Calculated properties

amorphous HfO2 with 6.7 OH per nm², reaction Hf(NEtMe)4 → HfC12H32N4(H)* (in which the surface's O-H bond parts, with what it took from the surface in brackets; Hf(NEtMe)4 = tetrakis(ethylmethylamido)hafnium) at a full inhibitor layer of butanethiol (bound by BuSH + OH* → C4H9S* + H2O; 3.3 per nm²), less one molecule per cell,, 1.19 nm² cell, gas at 10 Pa | transition-state theory on rev-vdW-DF2//r²SCAN+rVV10 (remark: not checked against measurements; from a constrained structure, not a true saddle; one patch of a glass that a learned potential made; the product can fall back, so it assumes a further step that takes 1 s; with estimated vibrations) | log10 of the net rate per site in s⁻¹, ignoring competing reactions (150 °C) -2.8 | log10 of the net rate per site in s⁻¹, ignoring competing reactions (250 °C) -5.8 | log10 of the net rate per site in s⁻¹, ignoring competing reactions (350 °C) -7.8